Simulation summary

HSE06+D3(BJ) predicts that In₂Ga₂SSe₃ (Pm, #6) has an electron band mass of 0.18 m_0. r2SCAN gives Nb₃V₂Cr (Cmmm, #65) ((001) biaxial strain, ε = +2.4%) a calculated E_gap of 0.00 eV. r2SCAN gives IrRhAgGa (F-43m, #216) (remark: without LO-TO splitting) an ω_max(Γ) of 218 cm^-1. EAM (force field) gives ZrTiPd (P4/nmm, #129) (remark: doubtful: it relaxed to a cell whose proportions differ from the given one's by over 8%) a wavenumber of the lowest-lying optical phonon at the Brillouin zone centre (negative if imaginary) of 87.73 cm^-1. PET-OMat-S (machine-learned potential) gives Hg₃NCl₃ (Pm, #6) (remark: without LO-TO splitting) an ω_max(Γ) of 517 cm^-1. OFR2 gives CaY₂InO (P4/mmm, #123) a N(E) within ~0.2 eV of E_F of 0.422 states/eV per atom. r2SCAN predicts that SrCu (R-3m, #166) ([0001] axis strained uniaxially by -3%) (remark: without LO-TO splitting) has an ω_max(Γ) of 170 cm^-1. HSE06+BSE gives BaMgO₂ (Pnma, #62) a refractive index at 589 nm including excitonic effects of 2.030. r2SCAN gives Cd₂BeSeTe₂ (Imm2, #44) a calculated E_gap of 1.34 eV. rVV10 gives MgThBr₆ (C2/m, #12) a B_0 of 21 GPa. WC gives Zn₄VPN₆ (Cm, #8) (remark: doubtful: it includes the strain energy of another functional's geometry) an E_form of -0.46 eV per atom. r2SCAN+D3(BJ) predicts that K2HfTeO6 (Fm-3m) has a volume per atom of 12.7 A^3/atom.